Calculated properties

- Cs3 O4 P1 in I-42m: r2SCAN meta-GGA total magnetic moment per atom 0.00 μ_B/atom